Simulation summary

Au3Mg intermetallic (space group I4/mmm) (+1% uniaxial strain along [001]) was studied in EAM (force field), where its energy difference ΔE with respect to the unstrained lattice equals 0.215 meV/atom and its tension-positive uniaxial stress equals 0.408 GPa.
the silver mercury gallium telluride AgHg2GaTe4 (space group I-42m) (-2.25% biaxial strain in the (001) plane) was studied in PET-OMat-S (machine-learned potential), where its energy difference ΔE with respect to the unstrained lattice equals 4.294 meV/atom and its average of the two in-plane principal stresses (tension taken as positive) equals -0.913 GPa.
Within MACE-MPA-0+D3(BJ) (machine-learned potential), Bi2Sb4SeTe8 (space group Cm) (+2.4% biaxial strain in the (001) plane) is found to have an energy difference ΔE with respect to the unstrained lattice of 5.564 meV/atom and an average of the two in-plane principal stresses (tension taken as positive) of 1.129 GPa.
Within PET-OMat-S (machine-learned potential), Fe2PdAl2B2 (space group Cmmm) (-1.6% biaxial strain in the (001) plane) is found to have an energy difference ΔE with respect to the unstrained lattice of 5.360 meV/atom and an average of the two in-plane principal stresses (tension taken as positive) of -5.165 GPa.